First-principles data

Task: estimate the r²SCAN with spin–orbit coupling result for hole-type charge carriers in HgCuAgSiS$_{4}$ (I-4, #82) (remark: The undoped crystal's own electrons and holes change the coefficient by 10 μV/K or more up to 10¹⁸ per cm³ at 600 K and up to 10¹⁹ at 900 K, and the second set's often at heavier doping and lower temperature too. Those values, of which some even have their sign reversed, hang on the gap, and on giving electrons and holes the same relaxation time. r2SCAN usually makes a gap too narrow. HSE06 gives these bands a gap of 1.45 eV).
Answer: S (600 K, doping 1e+18 cm⁻³) 556 μV K⁻¹, S (600 K, doping 1e+19 cm⁻³) 569 μV K⁻¹, S (600 K, doping 1e+20 cm⁻³) 376 μV K⁻¹ and S (600 K, doping 1e+21 cm⁻³) 191 μV K⁻¹

Q: What does r²SCAN with spin–orbit coupling give for hole-type charge carriers in Sn$_{2}$ZnF$_{6}$ (P2$_{1}$/c, #14)?
A: The S (600 K, doping 1e+18 cm⁻³) is 774 μV K⁻¹, the S (600 K, doping 1e+19 cm⁻³) is 576 μV K⁻¹, the S (600 K, doping 1e+20 cm⁻³) is 378 μV K⁻¹ and the S (600 K, doping 1e+21 cm⁻³) is 183 μV K⁻¹.

Q: What does r²SCAN with spin–orbit coupling give for conduction electrons in CuGePS (R3m, #160) (remark: The undoped crystal's own electrons and holes change the coefficient by 10 μV/K or more up to 10¹⁹ per cm³ at 300 K, up to 10²⁰ at 600 K and up to 10²⁰ at 900 K, and the second set's often at heavier doping and lower temperature too. Those values hang on the gap, and on giving electrons and holes the same relaxation time. r2SCAN usually makes a gap too narrow. HSE06 gives these bands a gap of 0.63 eV)?
A: The S (600 K, doping 1e+18 cm⁻³) is -80 μV K⁻¹, the S (600 K, doping 1e+19 cm⁻³) is -96 μV K⁻¹, the S (600 K, doping 1e+20 cm⁻³) is -149 μV K⁻¹ and the S (600 K, doping 1e+21 cm⁻³) is -72 μV K⁻¹.

Q: What does r²SCAN with spin–orbit coupling give for hole-type charge carriers in Bi$_{3}$AsSe$_{3}$ (P2$_{1}$/m, #11) (remark: The undoped crystal's own electrons and holes change the coefficient by 10 μV/K or more up to 10¹⁹ per cm³ at 300 K, up to 10²⁰ at 600 K and up to 10²⁰ at 900 K, and the second set's often at heavier doping and lower temperature too. Those values, of which some even have their sign reversed, hang on the gap, and on giving electrons and holes the same relaxation time. r2SCAN usually makes a gap too narrow. HSE06 gives these bands a gap of 0.04 eV)?
A: The S (600 K, doping 1e+18 cm⁻³) is -30 μV K⁻¹, the S (600 K, doping 1e+19 cm⁻³) is 27 μV K⁻¹, the S (600 K, doping 1e+20 cm⁻³) is 146 μV K⁻¹ and the S (600 K, doping 1e+21 cm⁻³) is 86 μV K⁻¹.

Q: What does HSE06 with spin–orbit coupling give for hole-type charge carriers in BiCaO$_{3}$ (R3, #146)?
A: The S (600 K, doping 1e+18 cm⁻³) is 753 μV K⁻¹, the S (600 K, doping 1e+19 cm⁻³) is 555 μV K⁻¹, the S (600 K, doping 1e+20 cm⁻³) is 356 μV K⁻¹ and the S (600 K, doping 1e+21 cm⁻³) is 156 μV K⁻¹.

Task: estimate the HSE06 with spin–orbit coupling result for hole-type charge carriers in MoLi$_{4}$O$_{5}$ (P-1, #2).
Answer: S (600 K, doping 1e+18 cm⁻³) 810 μV K⁻¹, S (600 K, doping 1e+19 cm⁻³) 612 μV K⁻¹, S (600 K, doping 1e+20 cm⁻³) 414 μV K⁻¹ and S (600 K, doping 1e+21 cm⁻³) 216 μV K⁻¹

Q: What does HSE06 with spin–orbit coupling give for electrons in Na3BO3 (P21/c)?
A: The S (600 K, doping 1e+18 cm⁻³) is -498 μV K⁻¹, the S (600 K, doping 1e+19 cm⁻³) is -302 μV K⁻¹ and the S (600 K, doping 1e+20 cm⁻³) is -127 μV K⁻¹.

Q: What does HSE06 with spin–orbit coupling give for hole-type charge carriers in Bi$_{2}$Ni$_{4}$Zr$_{3}$Sb$_{2}$ (I-42m, #121)?
A: The S (600 K, doping 1e+18 cm⁻³) is 496 μV K⁻¹, the S (600 K, doping 1e+19 cm⁻³) is 402 μV K⁻¹, the S (600 K, doping 1e+20 cm⁻³) is 209 μV K⁻¹ and the S (600 K, doping 1e+21 cm⁻³) is 76 μV K⁻¹.

Task: estimate the HSE06 with spin–orbit coupling result for hole-type charge carriers in InBa$_{2}$O$_{3}$Cl (P4/nmm, #129).
Answer: S (600 K, doping 1e+18 cm⁻³) 606 μV K⁻¹, S (600 K, doping 1e+19 cm⁻³) 408 μV K⁻¹, S (600 K, doping 1e+20 cm⁻³) 210 μV K⁻¹ and S (600 K, doping 1e+21 cm⁻³) 48 μV K⁻¹

Q: What does r²SCAN with spin–orbit coupling give for hole-type charge carriers in monoclinic MgBa$_{2}$Si$_{2}$O$_{7}$?
A: The S (600 K, doping 1e+18 cm⁻³) is 780 μV K⁻¹, the S (600 K, doping 1e+19 cm⁻³) is 581 μV K⁻¹, the S (600 K, doping 1e+20 cm⁻³) is 383 μV K⁻¹ and the S (600 K, doping 1e+21 cm⁻³) is 190 μV K⁻¹.

Task: estimate the HSE06 with spin–orbit coupling result for holes in Y2Be2GeO7 (P-421m).
Answer: S (600 K, doping 1e+18 cm⁻³) 839 μV K⁻¹, S (600 K, doping 1e+19 cm⁻³) 640 μV K⁻¹, S (600 K, doping 1e+20 cm⁻³) 442 μV K⁻¹ and S (600 K, doping 1e+21 cm⁻³) 245 μV K⁻¹

Q: What does HSE06 with spin–orbit coupling give for hole-type charge carriers in TiZn$_{2}$O$_{4}$ (Imma, #74)?
A: The S (600 K, doping 1e+18 cm⁻³) is 660 μV K⁻¹, the S (600 K, doping 1e+19 cm⁻³) is 463 μV K⁻¹, the S (600 K, doping 1e+20 cm⁻³) is 270 μV K⁻¹ and the S (600 K, doping 1e+21 cm⁻³) is 122 μV K⁻¹.

Task: estimate the r²SCAN with spin–orbit coupling result for electrons in Mg2TiO4 (P4122) (remark: The electrons are so heavy that they may hop rather than move in bands, which the calculation assumes).
Answer: S (600 K, doping 1e+18 cm⁻³) -802 μV K⁻¹, S (600 K, doping 1e+19 cm⁻³) -603 μV K⁻¹, S (600 K, doping 1e+20 cm⁻³) -405 μV K⁻¹ and S (600 K, doping 1e+21 cm⁻³) -212 μV K⁻¹

Task: estimate the HSE06 with spin–orbit coupling result for conduction electrons in HfGeO$_{4}$ (I4$_{1}$/amd, #141).
Answer: S (600 K, doping 1e+18 cm⁻³) -488 μV K⁻¹, S (600 K, doping 1e+19 cm⁻³) -293 μV K⁻¹ and S (600 K, doping 1e+20 cm⁻³) -121 μV K⁻¹

Task: estimate the r²SCAN with spin–orbit coupling result for hole-type charge carriers in cubic TiS$_{2}$ (Fd-3m, #227) (remark: The undoped crystal's own electrons and holes change the coefficient by 10 μV/K or more up to 10¹⁹ per cm³ at 300 K, up to 10²⁰ at 600 K and up to 10²⁰ at 900 K, and the second set's often at heavier doping and lower temperature too. Those values, of which some even have their sign reversed, hang on the gap, and on giving electrons and holes the same relaxation time. r2SCAN usually makes a gap too narrow. HSE06 gives these bands a gap of 0.23 eV).
Answer: S (600 K, doping 1e+18 cm⁻³) 0 μV K⁻¹, S (600 K, doping 1e+19 cm⁻³) 13 μV K⁻¹, S (600 K, doping 1e+20 cm⁻³) 109 μV K⁻¹ and S (600 K, doping 1e+21 cm⁻³) 105 μV K⁻¹

Q: What does r²SCAN with spin–orbit coupling give for electrons in Bi2ZnTiO6 (Cm)?
A: The S (600 K, doping 1e+18 cm⁻³) is -497 μV K⁻¹, the S (600 K, doping 1e+19 cm⁻³) is -301 μV K⁻¹, the S (600 K, doping 1e+20 cm⁻³) is -124 μV K⁻¹ and the S (600 K, doping 1e+21 cm⁻³) is -81 μV K⁻¹.